Simulation summary

Within G0W0@r2SCAN, Al2Ba6O9 in I4/m, No. 87 is found to have a theoretical Eg^QP (G₀W₀) of 4.58 eV.

GdMg11FeSi11O36 in Pm was studied in HSEsol (remark: the magnetic order is undecided), where its magnetic moment equals 0.03 μB per atom.

Ir2SrO6 in P-31m, No. 162 was studied in HSE06, on the structure from r2SCAN, of the electrons alone, at long wavelengths, where its refractive index n equals 3.028 and its Δn equals 1.544.

Ga16In8AsN23 in Pm, No. 6 was studied in HSE06, where its average volume per atom equals 12.9 Å³/atom.